Simulation summary

Within r2SCAN meta-GGA, ZnSe (F-43m) with I on 1.56% of the Se sites (3.4×10²⁰ cm⁻³) (periodic array of neutral dopants, at the undoped r2SCAN lattice) (remark: the same calculation in HSE06 missed its lab check) is found to have a change in optical m* on switching on spin-orbit coupling for the pristine host in the rigid-band approximation (RBA) at the same n-type carrier density of 0.0 %.
Within r2SCAN meta-GGA, a vacancy on the N sublattice adjacent to substitutional Ti on the Si site in β-Si3N4 (N site, CN = 3 (Si), d_avg = 1.73 Å, M = 0 μB (q = -1), 1 μB (q = -2), metastable at q = -2) (remark: such values missed their lab check) is found to have a PL FWHM (0 K, electron capture, initial charge -1) of 0.54 eV and a FWHM at 0 K of the luminescence from hole capture by a centre of charge -2 of 0.54 eV.
Within r2SCAN meta-GGA, substitutional Cl on the S site in 2H-WS2 (P63/mmc) (overall spin moment 0 μB when the defect charge is +1, 1 μB when it is 0) (remark: such energies were too low in their lab check) is found to have a vertical photoionization energy for electron emission from charge state 0 of 0.46 eV and a vertical emission energy for recombination of a valence band hole with the defect in charge state 0 of 0.63 eV.
Cleavage fracture on (001) planes in Si2 Zr1 (Cmcm) (C49-type, c < a < b, cut at a 1.83 Å plane spacing, both faces terminated by Zr and Si together) was studied in PBEsol on rescaled r²SCAN geometries (remark: not checked against measurements), where its relaxed W_sep (1×1 cell, total for the two surfaces) equals 3.40 J m⁻², its sum of the unrelaxed surface energies of the two cleavage faces (γ1 + γ2) equals 3.68 J m⁻² and its σ_max of the rigid traction–separation curve (estimated at the r²SCAN peak position) equals 30.9 GPa.
Zn–Se oxidation by Br2(aq) in ZnSe modeled as the Zn(OH)(H2O)2-SeH cluster (3 extra explicit H2O, [etchant] = 1 M, multistep oxidation pathway) was studied in r²SCAN-D4/SMD//B3LYP-D4 (remark: this method missed its lab check; includes the metal's uptake of water; the metal may hold too few waters), where its Gibbs free energy of the reactant complex relative to the separated reactants at 25 °C equals -7.4 kJ/mol, its Gibbs free energy of the first transition state (Se-Br bond formation) relative to the separated reactants at 25 °C equals 0.3 kJ/mol, its Gibbs free energy of the intermediate (bond intact, no new ligand other than water on the metal) relative to the separated reactants at 25 °C equals -84.5 kJ/mol and its Gibbs free energy of the product complex relative to the separated reactants at 25 °C equals -133.9 kJ/mol.
Within r²SCAN+rVV10//rev-vdW-DF2, the reaction Ni(EtCp)2(g) + Al(CH3)3(g) → NiAl(s) + 2 cyclo[C(CHCH3)CHCHCHCH](g) + 3/2 C2H4(g) + 5/2 H2(g) (remark: this method missed its lab check, putting depositions too far uphill) is found to have an E_elec(products) − E_elec(reactants) of 2.47 eV, a reaction Gibbs energy at 200 °C with all gaseous species at partial pressures of 1 bar of -0.38 eV, a reaction Gibbs energy at 300 °C with all gaseous species at partial pressures of 1 bar of -0.86 eV and a reaction Gibbs energy at 400 °C with all gaseous species at partial pressures of 1 bar of -1.35 eV.
Within ωB97X-D3(BJ), the gas-phase ligand exchange TaCp(CO)4 + Al(CH3)3 → Ta(CH3)(CO)4 + Al(CH3)2Cp is found to have a Ta–C interatomic distance for the bond that reacts in the first reactant of 2.39 angstrom, a first-reactant Mayer bond order for the Ta–C bond that undergoes reaction of 1.89, a first reactant's Hirshfeld charge on tantalum of 0.17 e, a second reactant's reacting Al–C bond length of 1.96 angstrom, a second-reactant Mayer bond order for the Al–C bond that undergoes reaction of 1.05 and a net atomic charge of Al in the second reactant from Hirshfeld analysis of 0.59 e.
Ru(EtCp)2 adsorbed on hydroxylated monoclinic HfO2(-111), with 2.3 terminal OH, 2.3 bridging OH and 2.3 H2O per nm² (not dissociated, surface concentration 0.76E14 cm-2) was studied in r²SCAN+rVV10, where its shortest nonbonded C···Hf distance between adsorbate C and surface Hf equals 3.37 angstrom.
the gas-phase reaction Hf(N(CH3)2)3Cp + cyclo[OSiH2OSiH2] → Hf(OSiH2OSiH2(cyclo[CHCHCHCHCH]))(N(CH3)2)3 (second reactant: a molecular model of a siloxane ring of two Si; surface modeled: silica) was studied in PW6B95-D3(BJ) on a saddle from the learned potential OrbMol-v2 (remark: not checked against measurements; DFT didn't confirm this saddle), where its saddle-point electronic energy on the singlet PES relative to the reactant asymptote equals 40.6 kJ/mol.
A Co atom (bonded to 4 C and Co, and to Ru and Al of the surface) of intact adsorbed dicobalt hexacarbonyl tert-butylacetylene on clean RuAl(110) (adsorption density 1.00 nm⁻²) was studied in r²SCAN+rVV10 (remark: partly dissociated, with a bond stretched by over 18%; at best metastable, as a reacted form is lower), where its smallest bonded Co–C distance equals 1.74 angstrom, its longest Co-C bond distance equals 2.19 angstrom, its bond length d(Co-Co) equals 2.60 angstrom, its adsorbate–surface Co–Ru bond length equals 2.53 angstrom, its adsorbate–surface Co–Al bond length equals 2.56 angstrom and its height relative to the topmost heavy atom of the surface before adsorption equals 2.2 angstrom.
Within PBEsol on r²SCAN geometries, vacancy-mediated Si diffusion in Al1 Os1 (Pm-3m) (Al-site substitutional–vacancy pair, vacancy also on the Al site) (remark: not checked against measurements; in the lowest pair an atom of Os has filled the Al vacancy and left its own site empty) is found to have a solute–vacancy binding energy (positive = attractive) of 0.00 eV.
A Ga atom (bonded to 5 O; 3.46 Å from the defect) at an O vacancy (charge +2; the missing O was bonded to 2 In and 1 Ga; nearest metals In at 2.0 Å, In at 2.3 Å, Ga at 2.5 Å, In at 3.1 Å and In at 3.4 Å) in amorphous In-Ga-Zn oxide (In:Ga:Zn = 2:1:1) was studied in LAK on r²SCAN geometries (remark: such values missed their lab check; a learned potential made the glass; includes a lasting rearrangement of the glass), where its gallium-71 quadrupolar coupling C_Q equals -22.4 MHz.